HfPt₂S₆Se₂Zr in Cm, #8 by r2SCAN+D3(BJ) → density 6.522 g/cm3, average nearest-neighbor distance 2.489 Å, unit-cell parameter a 23.38 Å, unit-cell edge length b 3.632 Å, unit-cell edge length c 6.290 Å, β (conventional cell) 105.6 deg
Ru3Zn2Si in Cmmm by r2SCAN → density 9.809 g/cm3, average nearest-neighbor distance 2.500 Å, unit-cell parameter a 4.212 Å, unit-cell edge length b 12.72 Å, unit-cell edge length c 2.921 Å, mean Zn-site bond distance (CN = 14) 2.754 Å
PTaTe in C2/m, #12 by r2SCAN → density 9.459 g/cm3, average nearest-neighbor distance 2.679 Å, average bond length from Te to its 4 closest atoms 2.929 Å
MnCu₄In intermetallic in F4̄3m, #216, uniaxial [110] strain of +2% by r2SCAN → density 8.458 g/cm3, average nearest-neighbor distance 2.568 Å, distance from indium to the closest atom in its first coordination shell 2.843 Å, largest In–ligand distance in the first coordination shell 3.016 Å, average transverse strain -0.609 %